| Crystal | Symmetry | Theory | Mean atomic volume [Å³ per atom] |
|---|---|---|---|
| CaMg2CdSe4 | I4/mmm | HSE | 22.7 |
| FrGaS2 | C2/c | HSE | 33.3 |
| SbGaO2S | P4mm | MACE-MPA-0 (machine-learned potential) | 15.9 |
| CuAg3Cd2I8 | C2 | GFN1-xTB (tight binding) | 36.6 |
| Ge2Si | P-3m1 | PET-OMAD-S (machine-learned potential) | 21.8 |
| LiCu3TiTe4 | P-43m | PET-MAD-S 1.6 (machine-learned potential) | 25.1 |
| MoCo2Si3 | R3m | r²SCAN | 13.3 |
| SrBeAsH | P3m1 | SevenNet-0 (machine-learned potential) | 16.7 |